Simulation summary

HSE06 + SOC gives conduction electrons in HfGe$_{2}$F$_{8}$ (C2/m) a maximum S²σ/τ at 300 K of 19 ×10¹⁰ W/(m K² s), a maximum S²σ/τ at 600 K of 35 ×10¹⁰ W/(m K² s) and a maximum S²σ/τ at 900 K of 46 ×10¹⁰ W/(m K² s).
HSE06 + SOC gives conduction electrons in KYHP$_{3}$O$_{10}$ (P$\bar{1}$) a maximum S²σ/τ at 300 K of 3.0 ×10¹⁰ W/(m K² s), a maximum S²σ/τ at 600 K of 8.3 ×10¹⁰ W/(m K² s) and a maximum S²σ/τ at 900 K of 15 ×10¹⁰ W/(m K² s).
r2SCAN + SOC gives holes in ZnV2O6 (P-1) a maximum S²σ/τ at 300 K of 12 ×10¹⁰ W/(m K² s), a maximum S²σ/τ at 600 K of 17 ×10¹⁰ W/(m K² s) and a maximum S²σ/τ at 900 K of 18 ×10¹⁰ W/(m K² s).
r2SCAN + SOC gives electrons in ZnGaPS (R3m) a maximum S²σ/τ at 300 K of 11 ×10¹⁰ W/(m K² s), a maximum S²σ/τ at 600 K of 42 ×10¹⁰ W/(m K² s) and a maximum S²σ/τ at 900 K of 90 ×10¹⁰ W/(m K² s).
r2SCAN + SOC gives electrons in ZnInGaTeSe3 (P1) a peak relaxation-time-normalized power factor at 300 K with S at least 100 μV K⁻¹ in absolute value of 1.6 ×10¹⁰ W/(m K² s), a peak relaxation-time-normalized power factor at 600 K with S at least 100 μV K⁻¹ in absolute value of 6.9 ×10¹⁰ W/(m K² s) and a peak relaxation-time-normalized power factor at 900 K with S at least 100 μV K⁻¹ in absolute value of 18 ×10¹⁰ W/(m K² s).
HSE06 + SOC gives electrons in Ca3Ga3TaSi2O14 (P321) a maximum S²σ/τ at 300 K of 4.8 ×10¹⁰ W/(m K² s), a maximum S²σ/τ at 600 K of 13 ×10¹⁰ W/(m K² s) and a maximum S²σ/τ at 900 K of 18 ×10¹⁰ W/(m K² s).
HSE06 + SOC gives holes in Ba$_{2}$P$_{7}$Cl (P2$_{1}$/m) a maximum S²σ/τ at 300 K of 13 ×10¹⁰ W/(m K² s), a maximum S²σ/τ at 600 K of 29 ×10¹⁰ W/(m K² s) and a maximum S²σ/τ at 900 K of 37 ×10¹⁰ W/(m K² s).
r2SCAN + SOC gives conduction electrons in SrCaYBiO$_{6}$ (P$\bar{1}$) a peak relaxation-time-normalized power factor at 300 K with S at least 100 μV K⁻¹ in absolute value of 7.5 ×10¹⁰ W/(m K² s).
r2SCAN + SOC gives holes in Ag$_{2}$HgGeTe$_{3}$S (Cm) (remark: The undoped crystal's own electrons and holes change the coefficient by 10 μV/K or more up to 10¹⁹ per cm³ at 600 K and up to 10²⁰ at 900 K, and the second set's often at heavier doping and lower temperature too. Those values, of which some even have their sign reversed, hang on the gap, and on giving electrons and holes the same relaxation time. r2SCAN usually makes a gap too narrow. HSE06 gives these bands a gap of 0.62 eV) a maximum S²σ/τ at 300 K of 8.9 ×10¹⁰ W/(m K² s), a maximum S²σ/τ at 600 K of 27 ×10¹⁰ W/(m K² s) and a maximum S²σ/τ at 900 K of 45 ×10¹⁰ W/(m K² s).
r2SCAN + SOC gives conduction electrons in ZnBe$_{2}$Te$_{3}$ (Cc) a maximum S²σ/τ at 300 K of 14 ×10¹⁰ W/(m K² s), a maximum S²σ/τ at 600 K of 37 ×10¹⁰ W/(m K² s) and a maximum S²σ/τ at 900 K of 72 ×10¹⁰ W/(m K² s).
r2SCAN + SOC predicts that holes in Cu$_{2}$HgSnSe$_{2}$S$_{2}$ (C2) (remark: The undoped crystal's own electrons and holes change the coefficient by 10 μV/K or more up to 10¹⁹ per cm³ at 300 K, up to 10²⁰ at 600 K and up to 10²⁰ at 900 K, and the second set's often at heavier doping and lower temperature too. Those values, of which some even have their sign reversed, hang on the gap, and on giving electrons and holes the same relaxation time. r2SCAN can close a real gap. HSE06 gives these bands a gap of 0.49 eV) has a maximum S²σ/τ at 300 K of 14 ×10¹⁰ W/(m K² s), a maximum S²σ/τ at 600 K of 39 ×10¹⁰ W/(m K² s) and a maximum S²σ/τ at 900 K of 61 ×10¹⁰ W/(m K² s).
HSE06 + SOC predicts that electrons in BiCuO2 (C2/m) has a maximum S²σ/τ at 300 K of 2.8 ×10¹⁰ W/(m K² s), a maximum S²σ/τ at 600 K of 7.7 ×10¹⁰ W/(m K² s) and a maximum S²σ/τ at 900 K of 14 ×10¹⁰ W/(m K² s).